Computed values

a silicon dangling bond back-bonded to three silicon atoms near the interface of SiO<sub>2</sub> with Si(001) (distance from interface 2 into the Si: 0.8 Å) was studied in r²SCAN (remark: one site in one model; the same calculation in HSE06 failed its lab check), where its transition level above valence band of Si (0/-1) equals 0.58 eV.